DFT results

Al vacancy close to the SiO2/Al0.25Ga0.75N interface for the two polar orientations of Al0.25Ga0.75N, interface 1 (SiO2 against metal-polar (0001) Al0.25Ga0.75N), 3.1 Å into Al0.25Ga0.75N, bonded to 4 N; HSE06 (remark: one site in one model; a metastable level; the defect moves or rebonds away from this site; a broken-symmetry spin state; this method missed its lab check; includes rebonding); vertical charge transition level above the Al0.25Ga0.75N VBM (charge +2 → +1): 2.44 eV; E(q = +1, geometry of q = +2) − E(q = +1, relaxed geometry): 1.84 eV; mass-weighted distortion ΔQ (+2/+1): 10.8 amu^½ Å